Crystal & Space group & System & Method & Result & lab value \\
\hline
InGeTe & R$\bar{3}$m, No. 166 & - & rev-vdW-DF2 & formation energy -0.2 eV/atom & - \\
YCoC & P4$_2$/mmc, No. 131 & (101) face & PBEsol & electron work function 3.1 eV & - \\
CaRu$_2$O$_5$ & Cmc2$_1$, No. 36 & - & r2SCAN & formation energy -1.6 eV/atom & - \\
In$_2$CrTe$_6$ & P$\bar{1}$, No. 2 & - & r2SCAN+rVV10 & volume 32 Å³ per atom & - \\
K$_3$CS$_3$Cl & R$\bar{3}$c, No. 167 & - & r2SCAN & crystallographic density D$_x$ 1.96 g/cm^3; ΔE vs. competing phases 74 meV atom⁻¹; E$_{coh}$ 3.62 eV/atom & - \\
thorium ditelluride & P$\bar{3}$m1, No. 164 & - & r2SCAN+rVV10 & net spin moment 0.0 μ_B/atom & - \\
MnScO3 & R3m & - & r2SCAN & crystallographic density D$_x$ 4.45 g/cm^3; ΔE vs. competing phases 59 meV atom⁻¹; E$_{coh}$ 6.09 eV/atom & MnScO3 (hexagonal, LuMnO3 type, P63cm): density 4.48 g/cm³ (X-ray) \\
Fe$_5$Pd & P4/nmm, No. 129 & - & r2SCAN & formation energy 0.0 eV/atom & - \\
Tl$_5$PbSi$_3$ & R3m, No. 160 & - & r2SCAN & net spin moment 0.0 μ_B/atom & - \\
Mg$_2$MnVO$_4$ & P2/m, No. 10 & - & r2SCAN+U & volume 10 Å³ per atom & - \\
Ba$_3$ZrO$_5$ & Immm, No. 71 & - & r2SCAN & crystallographic density D$_x$ 5.94 g/cm^3; ΔE vs. competing phases 59 meV atom⁻¹; E$_{coh}$ 6.07 eV/atom & - \\
AlTiS$_3$ & Fddd, No. 70 & - & r2SCAN+rVV10 & crystallographic density D$_x$ 3.14 g/cm^3; ΔE vs. competing phases 110 meV atom⁻¹; E$_{coh}$ 4.93 eV/atom; N(E$_F$) 0.09 per eV per atom & - \\